First-principles data

revPBE predicts that the (11-20) surface of Li4NCl in R-3m (7.2 Å film) has an EA of 1.55 eV.

HSE06 gives a sheet of SnGeSe2 (remark: doubtful) an EA of 3.53 eV.

HSEsol predicts that Bi substituting for Zr (site 1 of 2) in a sheet of Zr2N2ClBr (1 in 8) (remark: doubtful) has an EA of 6.74 eV.

HSE06@PBE predicts that a free-standing 2D crystal of WSSe in P-3m1 (thickness of 3 layers) (remark: doubtful) has an EA of 3.27 eV.

LDA predicts that the (11-20) face of indium gallium aluminum arsenide InGaAlAs3 in P3m1 (slab thickness = 8.1 Å) has an EA of 4.27 eV.

r2SCAN predicts that the (11-20) surface of MgCdAsCl in P3m1 (8.8 Å film) (remark: doubtful: the cells may differ in a second way, such as a distortion that only some of them made, so their differences needn't come from the stated change) has an EA of 4.83 eV.

HSE06 predicts that a free-standing 2D crystal of indium telluride InTe in P63/mmc (thickness of 2 layers) has an EA of 3.85 eV.

r²SCAN+D3(BJ) gives a free-standing 2D crystal of gamma-GaSe in R3m (thickness of 3 layers) an EA of 3.70 eV. In the lab, GaSe (phase not stated) shows an electron affinity of 3.35 eV.

HSE06 predicts that the (100) face of zirconium oxide ZrO2 in P42/nmc (slab thickness = 7.2 Å) has an EA of 1.96 eV. Measurements on ZrO2 (phase not stated) find an electron affinity of 2.07 eV.

PBE gives AlBN2 (11-20) in P3m1 (slab thickness = 4.3 Å) an EA of 3.06 eV.

PBEsol predicts that the (11-20) face of scandium aluminum phosphide ScAl2P3 in P-6m2 (slab thickness = 3.6 Å) has an EA of 4.64 eV.

HSEsol gives ordered PbS0.5Se0.5 (110) in P4/mmm (slab thickness = 12.0 Å) an EA of 3.39 eV.

PBE predicts that the (111) surface of Cs2SnI6 in Fm-3m (20.9 Å film) has an EA of 5.30 eV.

PBE predicts that a sheet of MgH4ZnO4 has an EA of 1.42 eV.

PBE gives a free-standing 2D crystal of SbI3 an EA of 4.03 eV.

PBE gives the (110) surface of zinc-blende AlP in F-43m (7.8 Å film) an EA of 4.32 eV.

PBEsol gives the (100) surface of AlPS4 in I-4 (11.1 Å film) an EA of 4.57 eV.

WC predicts that the (11-20) surface of CdZnS2 in R3m (6.0 Å film) has an EA of 3.80 eV.

PBE gives a free-standing 2D crystal of SnPbSSe (remark: doubtful) an EA of 3.27 eV.

LDA gives the (10-10) surface of Rb2SnF6 in P-3m1 (5.4 Å film) an EA of 2.11 eV.

HSE06@PBE gives a free-standing 2D crystal of 3R-MoS2 (thickness of 2 layers) (remark: doubtful) an EA of 3.85 eV. Experimentally, MoS2 (P63/mmc) has an electron affinity of 4 eV.

PBE+D3(BJ) predicts that a free-standing 2D crystal of ordered Hf0.5Zr0.5Se2 in C2/m (thickness of 2 layers) has an EA of 5.15 eV.

HSE06 gives Hg2ZnS2Se (11-20) in P3m1 (slab thickness = 4.2 Å) an EA of 3.88 eV.

PBE0@PBE predicts that the (100) surface of GaAlAs2 in C2 (14.2 Å film) has an EA of 3.73 eV.

HSE06 predicts that ordered In0.5Al0.5N (11-20) in P3m1 (slab thickness = 8.3 Å) has an EA of 3.97 eV.

HSE06 predicts that a vanadium atom occupying a W lattice site in a sheet of ordered W0.5Mo0.5S2 (site fraction 1/6) (remark: doubtful) has an EA of 5.80 eV.

LDA gives a sheet of NiBr2 in R-3m (2 layers) an EA of 5.63 eV.

PBEsol gives the (101) face of thallium gallium telluride TlGaTe2 in I4/mcm (slab thickness = 5.3 Å) an EA of 4.18 eV.

HSE06 predicts that a sheet of 3R-MoSSe in R3m (2 layers) (remark: doubtful) has an EA of 3.47 eV.

r2SCAN gives NaCl-type MgSe (001) (slab thickness = 13.6 Å) an EA of 3.09 eV.

PBEsol+D3 predicts that a free-standing 2D crystal of In3Se2S in Cm (thickness of 2 layers) has an EA of 4.49 eV.

r2SCAN predicts that the (100) face of lead tin selenide Pb2SnSe3 in I4/mmm (slab thickness = 8.6 Å) has an EA of 3.63 eV.